Task: estimate the rev-vdW-DF2 result for the band of the symmetric Si-Cl stretch of Cl bonded to Si (mixed with the skeletal bend at Si bonded to C, two Cl and O; one mode per cell) at the reacting site after the step O-H* + Si(nPr)Cl3 → O-Si(nPr)Cl2* + HCl on amorphous SiO2 surface carrying 4.1 × 10¹⁴ OH/cm² (1.5 nm² supercell) (remark: one small patch, and a learned potential made the glass; the product may have lower forms).
Answer: mean bond distance of the stretching bonds 2.070 angstrom

Task: estimate the r2SCAN+rVV10 result for the band of the Ge-H stretch of GeH bonded to Ge and two Si (one mode per cell) at the reacting site after the step GeH4(g) → GeH3* + H* (at the two atoms of one dimer (bare Ge and bare Ge)) on otherwise H-covered Si(001)-2×1 (2.4 nm² cell) (remark: the product may have lower forms).
Answer: mean bond distance of the stretching bonds 1.540 angstrom and Cartesian harmonic force constant k coupling the two atoms along their bond 15.0 eV/Å²